Simulation summary

compound & case & theory & remark & nuclear quadrupole coupling constant C_Q of ¹⁷O [MHz] \\
\hline
InGaZnO$_4$ with an amorphous structure & O atom (bonded to 3 In and 1 Zn; 3.31 Å from the defect) at an O vacancy (charge +2; the missing O was bonded to 2 In and 1 Zn; nearest metals In at 1.9 Å, In at 2.3 Å, Zn at 2.4 Å, Ga at 3.4 Å and Ga at 3.5 Å) & HSE06 on r2SCAN geometries & such values missed their lab check; a learned potential made the glass; includes a lasting rearrangement of the glass & -0.90 \\